short-circuited metal-insulator-metal stack (metal: Pt(111), insulator: wurtzite AlN(0001)), 8 cation planes thick, fcc Pt strained to fit the film, abrupt single-domain model, with 1/3 H added for each outermost cation at its top interface, polarized toward the top interface / r²SCAN+rVV10 (remark: not checked against measurements; an electrode reconstructed) / fraction of the bulk out-of-plane polarization retained at the center of the film: 100 %
a shorted capacitor of polar (Pca21) Hf0.5Zr0.5O2 (111) between Pt(111) electrodes, 6 cation planes thick, ordered alloy, fcc Pt strained to fit the film, abrupt single-domain model, polarization counted from cubic fluorite, with La in place of all the outermost cations and 1/2 O removed for each outermost cation at its top interface, polarized away from the top interface / r²SCAN+rVV10 (remark: not checked against measurements) / fraction of the bulk out-of-plane polarization retained at the center of the film: 68 %